{"formula": "Ir4BeSi2", "sg": "Pnma", "xc": "r2SCAN", "hardening of the highest Raman-active phonon for 1% linear compression [1/cm]": 25.1}